Computed values

crystal & system & method & remark & result \\
\hline
(101) surface of α-cristobalite SiO2 with a single-silanol density of 4.9 nm⁻² & C atom (in C9H22N3, which has no bond to the surface; bonded to 3 N) of reacted N,N'-diisopropyl-N'',N''-dimethylguanidine (turned into C9H22N3 (with H from the slab, with no bond to the surface)), adsorbed at an areal density of 0.61/nm² & r²SCAN+rVV10 & other products may be lower & smallest bonded C–N distance 1.33 Å; C-N bond length (max) 1.35 Å; height z (z = 0 at the top heavy atom of the adsorbate-free surface) 2.0 Å \\
gaseous N,N'-di-tert-butylacetamidine (HtBu-amd) & C atom (bonded to 2 N and C), free gas-phase molecule & r²SCAN+rVV10 & - & smallest bonded C–N distance 1.28 Å; C-N bond length (max) 1.37 Å; r(C-C) 1.52 Å \\